First-principles data

1. PbBr2(100) surface (space group P42/mnm, #136), thickness t = 17.6 Å: PBE VBM depth below vacuum 6.5 eV
2. SnSi3 (space group Pmma), (100) surface, 7.9 Å film, hydrogen-capped: RPBE (remark: doubtful: it includes the strain energy of another functional's geometry) surface energy referenced to the bulk and molecular H2 0.071 J/m²
3. FeCoMnNi(110) surface (space group P4mm, #99), thickness t = 4.1 Å: PBE γ_surf 2.0 J/m²
4. Y2Si2O7 (space group P21/m, #11), zirconium incorporated on the yttrium sublattice, 1 of 8 replaced: PBE total magnetic moment per cell 1 μB, maximum site-projected spin moment 0.418 μB